Simulation summary

Task: estimate the HSE06 result for an As dangling bond (backed by two Ga and one As) with S in place of the As near the interface of Al2O3 on As-terminated GaAs(001) (1.2 Å into the GaAs from interface 2, the lower As-terminated (001) face of GaAs against Al2O3) (remark: one site in one model; this method missed its lab check).
Answer: isotropic As-75 hyperfine coupling of the atom with the most spin (charge state -1) 270.1 MHz

Task: estimate the ωB97M(2) with measured sublimation enthalpies and rev-vdW-DF2's formation energy of the solid result for the reaction 2 Ni(CH2CHCH2)Cp(g) + 31 Al(CH3)2Cl(g) → Ni2Al3(s) + 25/2 AlCp(g) + 31/2 Al(CH3)Cl2(g) + 97/2 H2(g) (remark: the same calculation in ωB97M-V missed its lab check).
Answer: reaction enthalpy at 298 K 33.54 eV

Q: What does HSE06 ΔSCF on r²SCAN+rVV10 geometries give for a Cl atom (bonded to Zr, and to Hf of the surface) of intact adsorbed ZrCl4 on HfO2(-111) (monoclinic, fluorinated, F coverage 18.3 nm⁻²) (surface concentration Γ = 0.76 nm⁻²) (remark: its lab check passed, but had no case like this; the surface is metastable, as it has a lower form; partly dissociated, with a bond stretched by over 18%)?
A: The core-level Cl 2p3/2 binding energy (from the vacuum level of the adsorbate-free surface, calibrated to one measured line) is 204.83 eV.

Task: estimate the HSE06 result for magnesium incorporated on the silicon sublattice next to titanium incorporated on the silicon sublattice in 4H-carborundum (space group P6_3mc) (most stable geometry for each charge state) (remark: not checked against measurements).
Answer: transition level above valence band (-1/-2) 1.14 eV, pressure coefficient of the transition level's height above the valence band (-1/-2) 2 meV/GPa and pressure coefficient of the transition level's depth below the conduction band (-1/-2) 0 meV/GPa